Simulation summary

Q: What does RPBE ΔSCF on r²SCAN+rVV10 geometries give for a surface Ta atom (bonded to H and 3 N, and to O of the adsorbate; level with the adsorbate-free surface's top heavy atom; one of 2 alike) beside reacted MeOH (split into CH3O (on Ta) and H (on Ta)) on bare θ-TaN(0001), ending in Ta (θ = 1.12 nm⁻²) (remark: its lab check passed, but had no case like this; the surface is metastable, as it has a lower form; other products may be lower)?
A: The tantalum 4f7/2 core-electron binding energy shift (ΔCEBE) from the same level in the substrate is -0.37 eV.